| formula | method | smallest bond length between Ti of the adsorbate and N of the surface [angstrom] | shortest Ti_ads–Ti_surf distance [angstrom] | smallest bond length between C of the adsorbate and Ti of the surface [angstrom] | smallest bond length between Cl of the adsorbate and Ti of the surface [angstrom] | intra-adsorbate Ti–C bond length [angstrom] | max. C-C bond length (adsorbate) [angstrom] |
|---|---|---|---|---|---|---|---|
| Ti(cyclo[CCHCHCHCH])Cl3 adsorbed on N/Ti-terminated TiN(100) | rev-vdW-DF2 | 1.97 | 2.85 | 2.26 | 2.50 | 2.18 | 1.46 |